Calculated properties

Zn2Cd6Se5Te3 [P3m1, trigonal], point defect P_Se (site 2 of 5), 1 in 15; r2SCAN meta-GGA; lattice constant a 4.340 Å; lattice constant c 28.82 Å; mean distance from the doped site to its 4 nearest neighbours 2.494 Å; change in volume per atom -0.599 %
PdHg [P213], (001) surface, 5.2 Å film; HSE06 hybrid DFT (remark: doubtful); density of states within about 0.2 eV of the Fermi level 0.291 states/eV per atom